First-principles data

Crystal & Space group & Functional & Result \\
\hline
La$_3$PdIn$_5$ & P-62m & r²SCAN & shear modulus μ 36.4 GPa; modulus of elasticity 91.2 GPa; negative ratio of transverse to axial strain 0.25; density 7.50 g/cc; bulk modulus B 62.0 GPa; universal elastic anisotropy index 0.47 \\
V$_2$WIr$_3$ & P4/mmm & r²SCAN & λ$_{dip}$ (reflectance) 670 nm; reflectivity at the dip 54 % \\